Simulation summary

Compound & Symmetry & Theory & Result \\
\hline
Cu1 Sr1 Zn3 & C2/c & BEEF-vdW & density of states within about 0.4 eV of the Fermi level 0.519 states/eV per atom \\
Hf1 Mg4 Ni8 Zr3 & I4/mmm & DFT-r2SCAN & density of states within about 0.4 eV of the Fermi level 0.714 states/eV per atom; energy of mixing from MgZrNi2 and MgHfNi2 in the P4/mmm structure 0.546 meV/atom \\